DFT results

[r2SCAN+rVV10] bare GaP(110), etch step *GaCl + HCl(g) → *GaCl-Cl + H (on 1 P), where Cl is shared with Ga (HCl splitting its H-Cl bond; once the site has reacted with 1 HCl), 1.25 nm² cell (remark: the saddle covers only a later part of the step): r(Ga-Cl) at the TS, bond formed = 2.69 angstrom, r(Cl-H) at the TS, bond broken = 2.95 angstrom, lower limit of the imaginary vibrational frequency at the transition state = 74 cm⁻¹